DFT results

## Bi2Mg8O11 in P21, monoclinic
r²SCAN+U results
formation energy: -2.61 eV per atom

## Hf3Cu2Ag in P4/nmm, tetragonal
r²SCAN results
remark: the magnetic order is undecided
magnetization M: 0.19 Bohr magnetons per atom

## HgCd2SeS2 in Cmc21, orthorhombic, H interstitial defect
a hydrogen-like model (on r²SCAN's band mass) results
remark: a hydrogen-like estimate
donor level below the CBM: 0.01 eV
ionisation energy of the defect's deepest level with respect to the closer band edge: 0.01 eV

## Ga3VO7 in R3m, rhombohedral
r²SCAN results
mass per unit volume: 4.73 g/cm³
decomposition energy (negative if stable): 22 meV atom⁻¹
cohesive energy: 5.21 eV per atom

## LiCaCuAl in F-43m, cubic
GGA-PBEsol results
bulk modulus B0: 53 GPa

## Ca7BeMn8Te8O48 in P1, triclinic, (0 1 1) slab
r²SCAN+U results
remark: may be polar
surface energy γ: 1.17 J/m2

## CsTh2Te3 in P4/mmm
r²SCAN results
formation energy: -1.34 eV per atom

## NiAg6Au17 in Immm, orthorhombic, (1 0 1) slab
BEEF-vdW, on RPBE's structures results
COOH adsorption energy (BEEF-vdW): -0.57 eV
BEEF-vdW adsorption energy of COOH relative to that of HCOO: 0.32 eV
HCOO adsorption energy (BEEF-vdW): -0.88 eV

## Nb2Ag2Hg7Pb5S4 in P3m1, trigonal
r²SCAN results
V/N: 24.0 Å³ per atom

## Co5Pt4 in P4/mmm, tetragonal
r²SCAN results
elastic shear modulus: 58 GPa
Young modulus: 161 GPa

## CaInGaO4 in Pnma, orthorhombic
r²SCAN results
formation energy: -2.34 eV per atom

## Nb4Rh17Te4 in Cm, monoclinic
r²SCAN results
mass per unit volume: 10.20 g/cm³
decomposition energy (negative if stable): 17 meV atom⁻¹
cohesive energy: 5.61 eV per atom
density of states at the Fermi energy: 0.57 per eV per atom